Simulation summary

formula & symmetry & theory & result \\
\hline
RbBi2F8 & C2/m & DFT-r2SCAN & mean Rb Bader volume 24.2 Å^3; mean Bi Bader volume 14.7 Å^3; mean F Bader volume 14.3 Å^3 \\
Rh2EuGe2 & I4/mmm, no. 139 & DFT-r2SCAN & imaginary dielectric function ε2 (interband only) at 3 eV 13; imaginary dielectric function ε2 (interband only) at 5 eV 6.2 \\